Mg2Sc2Pd [I4/mmm] was studied in DFT-HSE06, where its B0 equals 59 GPa. ScIr3C [Pm-3m] was studied in DFT-PBEsol, where its B0 equals 278 GPa.